DFT-HSE06 run on LaScCu4 (10-10) surface (P6/mmm, No. 191), 14.6-Å-thick slab finished: work function = 3.80 eV
PBEsol+SOC run on MnNiF6 (R-3, No. 148) finished: largest spin moment on one atom = 2.770 μB, largest orbital moment on one atom, in size = 0.163 μB
HISS run on YCoAl2, (001) slab, thickness ≈ 14 Å, Ge substituted for the outermost Al finished: calculated band gap = 0.00 eV
DFT (LDA) run on TiTa2Ge6 (C222, No. 21) finished: density of states within about 0.4 eV of the Fermi level = 0.311 states/eV per atom